Computed values

crystal, method, remark, result
I-42d ZnGeAs2(110) on Fd-3m Si(110), r2SCAN+rVV10, not checked against measurements, VBO (ZnGeAs₂ relative to Si) 0.12 eV; CBO (ZnGeAs₂ relative to Si) -0.03 eV
Al₀.₇B₀.₃O₁.₅/GaN gate stack, dielectric-dependent PBE0, a learned potential made the glass, calculated Eg of the dielectric 8.160 eV